DFT results

With r2SCAN, we obtain for Zr8C5 [R-3m] a volume-normalised absorption cross-section of a small spherical particle in water over 400–700 nm of 16 μm²/μm³ and a volume-normalised absorption cross-section of a small spherical particle in water over 700–1350 nm of 7.3 μm²/μm³. Calculations on orthorhombic Ba3Ru2Sn7 [#65] with r2SCAN yield a volume-normalised absorption cross-section of a small spherical particle in water over 400–700 nm of 19 μm²/μm³ and a volume-normalised absorption cross-section of a small spherical particle in water over 700–1350 nm of 6.2 μm²/μm³. With r2SCAN, we obtain for Zr5PdBi3 [P63/mcm] a volume-normalised absorption cross-section of a small spherical particle in water over 400–700 nm of 14 μm²/μm³ and a volume-normalised absorption cross-section of a small spherical particle in water over 700–1350 nm of 5.3 μm²/μm³. Calculations on tetragonal MgHfPd2Bi2 [#122] with r2SCAN yield a volume-normalised absorption cross-section of a small spherical particle in water over 400–700 nm of 8.9 μm²/μm³ and a volume-normalised absorption cross-section of a small spherical particle in water over 700–1350 nm of 2.8 μm²/μm³. With r2SCAN, we obtain for cubic BaCa3Pd [#221] a volume-normalised absorption cross-section of a small spherical particle in water over 400–700 nm of 44 μm²/μm³ and a volume-normalised absorption cross-section of a small spherical particle in water over 700–1350 nm of 8.4 μm²/μm³. With r2SCAN, we obtain for orthorhombic RuCuZnGa [#47] a volume-normalised absorption cross-section of a small spherical particle in water over 400–700 nm of 18 μm²/μm³ and a volume-normalised absorption cross-section of a small spherical particle in water over 700–1350 nm of 7.3 μm²/μm³. Calculations on monoclinic Y3NiPd2 [#11] with r2SCAN yield a volume-normalised absorption cross-section of a small spherical particle in water over 400–700 nm of 21 μm²/μm³ and a volume-normalised absorption cross-section of a small spherical particle in water over 700–1350 nm of 6.1 μm²/μm³. Calculations on Ba3Mg3Ag8 [Immm] with r2SCAN yield a volume-normalised absorption cross-section of a small spherical particle in water over 400–700 nm of 30 μm²/μm³ and a volume-normalised absorption cross-section of a small spherical particle in water over 700–1350 nm of 4.7 μm²/μm³. With r2SCAN, we obtain for rhombohedral LaMg2Au2Zn2 [#166] a volume-normalised absorption cross-section of a small spherical particle in water over 400–700 nm of 26 μm²/μm³ and a volume-normalised absorption cross-section of a small spherical particle in water over 700–1350 nm of 5.7 μm²/μm³. Calculations on orthorhombic Ca2Ru2Zn [#71] with r2SCAN yield a volume-normalised absorption cross-section of a small spherical particle in water over 400–700 nm of 13 μm²/μm³ and a volume-normalised absorption cross-section of a small spherical particle in water over 700–1350 nm of 5.0 μm²/μm³. With r2SCAN, we obtain for Mg2TcGa3 [R-3m] a volume-normalised absorption cross-section of a small spherical particle in water over 400–700 nm of 10 μm²/μm³ and a volume-normalised absorption cross-section of a small spherical particle in water over 700–1350 nm of 5.9 μm²/μm³. Calculations on Sc2Mg3Ni2 [Cmmm] with r2SCAN yield a volume-normalised absorption cross-section of a small spherical particle in water over 400–700 nm of 16 μm²/μm³ and a volume-normalised absorption cross-section of a small spherical particle in water over 700–1350 nm of 4.3 μm²/μm³. Calculations on tetragonal Hf5Co2Ir [#140] with r2SCAN yield a volume-normalised absorption cross-section of a small spherical particle in water over 400–700 nm of 13 μm²/μm³ and a volume-normalised absorption cross-section of a small spherical particle in water over 700–1350 nm of 4.4 μm²/μm³. With r²SCAN+rVV10, we obtain for hexagonal Sr2PdAuSb2 [#187] a volume-normalised absorption cross-section of a small spherical particle in water over 400–700 nm of 18 μm²/μm³ and a volume-normalised absorption cross-section of a small spherical particle in water over 700–1350 nm of 8.7 μm²/μm³. With r2SCAN, we obtain for CrN [P63/mmc] a volume-normalised absorption cross-section of a small spherical particle in water over 400–700 nm of 11 μm²/μm³ and a volume-normalised absorption cross-section of a small spherical particle in water over 700–1350 nm of 3.7 μm²/μm³. Calculations on orthorhombic Hf3AuN [#63] with r2SCAN yield a volume-normalised absorption cross-section of a small spherical particle in water over 400–700 nm of 17 μm²/μm³ and a volume-normalised absorption cross-section of a small spherical particle in water over 700–1350 nm of 5.9 μm²/μm³.